DFT results

Formula  Space group  System  Functional  Remark  Highest-frequency Γ mode without LO–TO splitting [1/cm]
half-Heusler hafnium nickel tin  F-43m, No. 216  uniaxial strain ε = -1.5% along [111]  DFT (PBE)  without LO-TO splitting  230
tetragonal Ir2Si2Th  P4/nmm, No. 129  biaxially strained by +1.5% in the (001) plane  SevenNet-0 (machine-learned potential)  without LO-TO splitting  379